First-principles data

1. NbV3Ni8 (space group Immm), +1% biaxial strain in the (001) plane: CHGNet 0.3.0 (machine-learned potential) volume 12.1 Å³ per atom
2. CuPtSbS2 (space group #36): PBEsol lowest optical phonon at the zone centre (negative if imaginary) 69.44 cm⁻¹